First-principles data

Within r²SCAN, Zn₅Cu₁₂Ba₂ (space group R3̄m, no. 166) is found to have an energy of formation of 0.0 eV/atom. CrIn₂RbF₆ (space group Pnnm, no. 58) was studied in r2SCAN+U, where its energy of formation equals -2.6 eV/atom.